Simulation summary

Within HSE06 ΔSCF on r²SCAN geometries, an O atom (neighbours Ga at 1.84 Å (which has 4 O), Zn at 1.99 Å (4 O), Zn at 2.04 Å (4 O); 1.84 Å from the defect) at an O vacancy with one H 4.0 Å away (charge +1; as H on metal; the missing O was bonded to 1 In and 2 Zn; the metals nearest to the vacant site are Zn at 1.8 Å, In at 2.2 Å, Zn at 2.3 Å, In at 2.8 Å and Ga at 3.1 Å) in a-InGaZnO$_{4}$ cooled at a rate of 270 × 10¹² K/s (remark: not checked against measurements; a learned potential made the glass; includes a lasting rearrangement of the glass; without the cell's charged background, about 0.2 eV higher per unit of positive charge) is found to have a core-level O 1s binding-energy shift (relative to its element's mean in the defect-free film) of 0.01 eV. An O atom (bonded to 3 Al at 1.77 to 2.01 Å; 4.1 Å from the defect's centre; 4.1 Å into the amorphous Al2O3 from the other interface) at an O vacancy (charge +2; 5.2 Å into the amorphous Al2O3 from the interface) in a stack of amorphous Al2O3 on amorphous InGa3Zn2O8 was studied in HSE06 ΔSCF (remark: atoms' shifts narrowly missed their lab check; one small model of the interface), where its core-level O 1s binding-energy shift (relative to the same atom without the defect) equals 1.99 eV.